Computed values

According to r2SCAN+rVV10, Ga2Ge4O11 [P-1] (remark: doubtful: it includes the strain energy of another functional's geometry) has a ΔEf of -1.84 eV/atom.

According to r2SCAN, Ga3PAsSb [P3m1] (remark: doubtful: it includes the strain energy of another functional's geometry) has a ΔEf of -0.34 eV/atom.